Crystal & System & Functional & Remark & Result \\
\hline
R3m InGaZnO$_4$ with La substituted for 6.25% of the Zn atoms (7.7×10²⁰ cm⁻³) & crystalline, Ga and Zn in distinct layers, ordered neutral dopants, lattice constants fixed at pristine r2SCAN values, SOC neglected & TASK on r²SCAN geometries & not checked against measurements & shift of the valence band edge on doping (aligned at the host's cores) -0.084 eV; spectral weight kept by the valence band edge 86 %; share of the valence band edge on La 0.1 %; shift of the conduction band edge on doping (aligned at the host's cores) -0.008 eV; spectral weight kept by the conduction band edge 97 %; share of the conduction band edge on La 0.5 % \\
In2O3 (Ia-3) with Ge on 1.56% of the In sites (4.8×10²⁰ cm⁻³) & periodic array of neutral dopants, site beside 6 O, at the undoped r2SCAN lattice, site symmetry -3, no spin-orbit coupling & LAK on r²SCAN geometries & not checked against measurements; another form is close in energy, and other methods may prefer it & shift of the valence band edge on doping (aligned at the host's cores) -0.004 eV; spectral weight kept by the valence band edge 95 %; share of the valence band edge on Ge 0.0 %; shift of the conduction band edge on doping (aligned at the host's cores) -0.056 eV; spectral weight kept by the conduction band edge 99 %; share of the conduction band edge on Ge 1.2 % \\
bismuth-doped Si$_3$Ge (P-4m2) containing 3.8×10²⁰ cm⁻³ of substitutional Bi_Si (1.04% of that sublattice) & ordered-alloy crystal, periodically repeated neutral dopant, C2v site next to 2 Si and 2 Ge, fixed undoped r2SCAN cell, no spin–orbit coupling & LAK on r²SCAN geometries & not checked against measurements; another form is close in energy, and other methods may prefer it & shift of the valence band edge on doping (aligned at the host's cores) -0.011 eV; spectral weight kept by the valence band edge 99 %; share of the valence band edge on Bi 1.5 %; shift of the conduction band edge on doping (aligned at the host's cores) -0.026 eV; spectral weight kept by the conduction band edge 99 %; share of the conduction band edge on Bi 1.0 % \\
rutile GeO$_2$ (P42/mnm) with Ce/(Ce+Ge) = 2.08% (7.5×10²⁰ cm⁻³) & periodic neutral dopants, r2SCAN lattice of the undoped material, dopant site symmetry mmm, SOC not included & TASK on r²SCAN geometries & not checked against measurements; another form is close in energy, and other methods may prefer it & shift of the valence band edge on doping (aligned at the host's cores) 0.007 eV; spectral weight kept by the valence band edge 97 %; share of the valence band edge on Ce 0.0 %; shift of the conduction band edge on doping (aligned at the host's cores) 0.135 eV; spectral weight kept by the conduction band edge 94 %; share of the conduction band edge on Ce 0.1 % \\
heavily doped InGaZnO$_4$ (R3m) in which 3.1×10²¹ bromine atoms per cm³ replace 6.25% of the oxygen atoms & Ga and Zn on distinct layers, neutral supercell dopants, site coordinated by 1 Ga + 3 Zn, host r2SCAN lattice constants, 3m site symmetry, SOC neglected & LAK on r²SCAN geometries & not checked against measurements; the structure may be peculiar to so small a cell & shift of the valence band edge on doping (aligned at the host's cores) -0.399 eV; spectral weight kept by the valence band edge 69 %; share of the valence band edge on Br 9.2 %; shift of the conduction band edge on doping (aligned at the host's cores) -0.120 eV; spectral weight kept by the conduction band edge 89 %; share of the conduction band edge on Br 1.5 % \\
Zn2SnO4 (P4122) with Hf on 6.25% of the Zn sites (1.5×10²¹ cm⁻³) & periodic array of neutral dopants, site beside 6 O, at the undoped r2SCAN lattice, site symmetry 2, no spin-orbit coupling & r2SCAN & not checked against measurements; another form is close in energy, and other methods may prefer it & shift of the valence band edge on doping (aligned at the host's cores) -0.100 eV; spectral weight kept by the valence band edge 84 %; share of the valence band edge on Hf 0.2 %; shift of the conduction band edge on doping (aligned at the host's cores) -0.100 eV; spectral weight kept by the conduction band edge 99 %; share of the conduction band edge on Hf 1.3 % \\
WSe$_2$ (2H polytype, P63/mmc) containing 3.2×10²⁰ Br atoms per cm³ on 1% of its Se lattice sites & bulk layered material, ordered neutral dopants, lattice constants fixed at pristine r2SCAN+rVV10 values, SOC neglected & TASK on r²SCAN+rVV10 geometries & not checked against measurements; its carriers are neither clearly free nor bound & shift of the valence band edge on doping (aligned at the host's cores) -0.015 eV; spectral weight kept by the valence band edge 99 %; share of the valence band edge on Br 0.1 %; spin splitting of the valence band edge (minority minus majority) 0.010 eV \\
InGaZnO4 (R3m) with Re on 11.1% of the Ga sites (1.4×10²¹ cm⁻³) & crystal with Ga and Zn in separate layers, periodic array of neutral dopants, at the undoped r2SCAN lattice, site symmetry m, no spin-orbit coupling & HSE06 on r²SCAN geometries & not checked against measurements; another form is close in energy, and other methods may prefer it & shift of the valence band edge on doping (aligned at the host's cores) -0.032 eV; spectral weight kept by the valence band edge 90 %; share of the valence band edge on Re 0.8 %; spin splitting of the valence band edge (minority minus majority) 0.039 eV; shift of the conduction band edge on doping (aligned at the host's cores) 0.151 eV; spectral weight kept by the conduction band edge 82 % \\
F-43m GaP host with thallium incorporated at 3.12% of the gallium lattice positions (7.7×10²⁰ cm⁻³) & periodically repeated neutral dopants, lattice constants fixed at the undoped r2SCAN values, no SOC & HSE06 on r²SCAN geometries & not checked against measurements & shift of the valence band edge on doping (aligned at the host's cores) 0.037 eV; spectral weight kept by the valence band edge 97 %; share of the valence band edge on Tl 1.7 %; shift of the conduction band edge on doping (aligned at the host's cores) 0.002 eV; spectral weight kept by the conduction band edge 98 %; share of the conduction band edge on Tl 2.9 % \\
GaAs (F-43m) with 6.25% of the Ga atoms replaced by Sc (1.4×10²¹ cm⁻³) & periodically repeated neutral dopants, lattice constants fixed at the undoped r2SCAN values, no SOC & HSE06 on r²SCAN geometries & not checked against measurements & shift of the valence band edge on doping (aligned at the host's cores) -0.149 eV; spectral weight kept by the valence band edge 93 %; share of the valence band edge on Sc 6.6 %; shift of the conduction band edge on doping (aligned at the host's cores) 0.142 eV; spectral weight kept by the conduction band edge 88 %; share of the conduction band edge on Sc 0.4 % \\
F-43m GaSb host with tin incorporated at 3.12% of the gallium lattice positions (5.5×10²⁰ cm⁻³) & ordered doping with neutral centers, lattice parameters constrained to undoped r2SCAN+rVV10 values, excluding spin-orbit coupling & LAK on r²SCAN geometries & not checked against measurements & shift of the valence band edge on doping (aligned at the host's cores) -0.038 eV; spectral weight kept by the valence band edge 100 %; share of the valence band edge on Sn 0.8 %; shift of the conduction band edge on doping (aligned at the host's cores) -0.052 eV; spectral weight kept by the conduction band edge 99 %; share of the conduction band edge on Sn 5.4 % \\
InAlP$_2$ in the P-4m2 structure with 12.5% Si occupancy of the In sublattice (1.4×10²¹ cm⁻³) & neutral dopants arranged periodically in an ordered alloy, fixed undoped r2SCAN cell, without spin-orbit interaction & LAK on r²SCAN geometries & not checked against measurements & shift of the valence band edge on doping (aligned at the host's cores) -0.081 eV; spectral weight kept by the valence band edge 90 %; share of the valence band edge on Si 0.4 %; shift of the conduction band edge on doping (aligned at the host's cores) -0.170 eV; spectral weight kept by the conduction band edge 90 %; share of the conduction band edge on Si 9.0 % \\
anatase TiO$_2$:Sb (I41/amd) with Sb_Ti on 6.25% of Ti sites, 1.8×10²¹ cm⁻³ & periodically repeated neutral dopants, lattice constants fixed at the undoped r2SCAN values, no SOC & HSE06 on r²SCAN geometries & not checked against measurements & shift of the valence band edge on doping (aligned at the host's cores) -0.156 eV; spectral weight kept by the valence band edge 98 %; share of the valence band edge on Sb 0.3 %; shift of the conduction band edge on doping (aligned at the host's cores) -0.059 eV; spectral weight kept by the conduction band edge 90 %; share of the conduction band edge on Sb 0.1 % \\
F-43m GaAs host with phosphorus incorporated at 1.56% of the arsenic lattice positions (3.4×10²⁰ cm⁻³) & periodically repeated neutral dopants, lattice constants fixed at the undoped r2SCAN values, no SOC & LAK on r²SCAN geometries & not checked against measurements & shift of the valence band edge on doping (aligned at the host's cores) -0.007 eV; spectral weight kept by the valence band edge 100 %; share of the valence band edge on P 0.9 %; shift of the conduction band edge on doping (aligned at the host's cores) -0.002 eV; spectral weight kept by the conduction band edge 100 %; share of the conduction band edge on P 0.9 % \\
Hf-doped MgZnO$_2$ (Pmc2₁), 12.5% Hf_Mg, 2.6×10²¹ cm⁻³ & long-range-ordered alloy, q = 0 dopant with periodic images, r2SCAN lattice of the undoped host, site point group m, no SOC & TASK on r²SCAN geometries & not checked against measurements; the host is distorted throughout the cell & shift of the valence band edge on doping (aligned at the host's cores) -0.207 eV; spectral weight kept by the valence band edge 73 %; share of the valence band edge on Hf 0.3 % \\
α-Ga2O3 (R-3c) with Ti on 6.25% of the Ga sites (2.6×10²¹ cm⁻³) & periodic array of neutral dopants, at the undoped r2SCAN lattice, site symmetry 1, no spin-orbit coupling & TASK on r²SCAN geometries & not checked against measurements; another form is close in energy, and other methods may prefer it & shift of the valence band edge on doping (aligned at the host's cores) -0.044 eV; spectral weight kept by the valence band edge 95 %; share of the valence band edge on Ti 0.4 %; spin splitting of the valence band edge (minority minus majority) -0.001 eV; shift of the conduction band edge on doping (aligned at the host's cores) 0.212 eV; spectral weight kept by the conduction band edge 94 % \\